{"formula": "ordered MgS₀.₂₅Se₀.₇₅", "sg": "Cm", "xc": "revM11", "computed min. direct gap [eV]": 8.511}
{"formula": "LaTaO₄", "sg": "I4₁/a", "xc": "DD-r2SCANH+SOC", "computed min. direct gap [eV]": 7.533}
{"formula": "CdIn₂SiO₆", "sg": "R3", "case": "on the lattice of ZnIn2SiO6", "xc": "HSE", "computed min. direct gap [eV]": 3.789}
{"formula": "MgY₂SiO₆", "sg": "I4/m", "xc": "DSH", "computed min. direct gap [eV]": 6.631}
{"formula": "In₃Al₃NP₅", "sg": "P3m1", "case": "+1.5% uniaxial strain along [1-100]", "xc": "HSE", "computed min. direct gap [eV]": 0.271, "strain energy Es [meV per atom]": 1.864, "uniaxial stress (tension positive) [GPa]": 1.826}
{"formula": "Mg₂SrBr₆", "sg": "P6̄2m", "xc": "HSE", "computed min. direct gap [eV]": 3.325}
{"formula": "K2PdS2", "sg": "Immm", "xc": "DFT-LDA", "computed min. direct gap [eV]": 1.460}
{"formula": "GeAsSe", "sg": "Pnna", "xc": "TASK", "computed min. direct gap [eV]": 2.390}